DFT results

Formula, Symmetry, Case, Method, Distance between Ni and its nearest neighbor C in the +1 charge state [angstrom], "Ni displacement from the ideal lattice site, charge state +1 [angstrom]", Distance between Ni and its nearest neighbor C in the 0 charge state [angstrom], "Ni displacement from the ideal lattice site, charge state 0 [angstrom]", Distance between Ni and its nearest neighbor C in the -1 charge state [angstrom], "Ni displacement from the ideal lattice site, charge state -1 [angstrom]"
zincblende silicon carbide, -, substitutional nickel impurity at the silicon site (NiSi), r2SCAN, 1.92, 0.03, 1.95, 0.01, 1.98, 0.00
carbon, No. 227, substitutional nickel dopant (NiC), HSE06, 1.75, 0.09, 1.70, 0.23, 1.76, 0.01